* •As≡Ga2Al dangling bond with an added H, near the Al2O3/GaAs(001) interface with As termination, GaAs side of interface 2 with Al2O3 (lower GaAs(001) face, As-terminated), distance 1.0 Å: TASK (remark: one site in one model; shallow levels aren't counted; a lower structure may be missing) defect charge q stable over the whole GaAs bandgap 0.00 e